| formula | space group | system | functional | bulk modulus [GPa] |
|---|---|---|---|---|
| orthorhombic CoFeMn | Cmme | (2,2) superlattice | PET-OMat-S (machine-learned potential) | 133 |
| BaSrPb2Br2 | R3m | 1 + 1 superlattice | SevenNet-l3i5 (machine-learned potential) | 24 |